orthorhombic lanthanum gold silicide (La2Au3Si) (Fmmm, No. 69); r²SCAN; L*: 77; colour parameter a*: -2; CIE b*: 11; chroma C*: 11
tetragonal RhPt2Zn3 intermetallic (P4/mmm, No. 123); r²SCAN; L*: 81; colour parameter a*: -3; CIE b*: 6; chroma C*: 7
Mg2Ir3In (Cmmm); r²SCAN; L*: 76; colour parameter a*: 0.00; CIE b*: 1; chroma C*: 1
tetragonal LaPd2Sn2 intermetallic (P4/nmm, No. 129); r²SCAN; L*: 77; colour parameter a*: -1; CIE b*: 22; chroma C*: 22
monoclinic thallium tantalum selenide (Tl5TaSe6) (C2/m, No. 12); r2SCAN+rVV10; L*: 67; colour parameter a*: 0.00; CIE b*: 4; chroma C*: 4
tetragonal Ca2ScAg3 intermetallic (P4/mmm, No. 123); r²SCAN; L*: 80; colour parameter a*: 2; CIE b*: 11; chroma C*: 12
monoclinic LaCuZn11 intermetallic (C2/m, No. 12); r²SCAN; L*: 87; colour parameter a*: -2; CIE b*: -1; chroma C*: 2
orthorhombic ScMnGa2 intermetallic (Cmcm, No. 63); r²SCAN; L*: 79; colour parameter a*: 0.00; CIE b*: 6; chroma C*: 6